| Formula | Symmetry | Case | Functional | Remark | Transition level above valence band (+2/+1) [eV] |
|---|---|---|---|---|---|
| ordered In0.25Al0.75P | P-43m | indium-site iridium, atomically ordered alloy | G0W0@r²SCAN + r²SCAN relaxation energies | spin-orbit coupling matters here, and is left out; less sure for a partly filled d or f shell; the host's gap may be too narrow; not converged with the cell's size; not checked against measurements | 0.46 |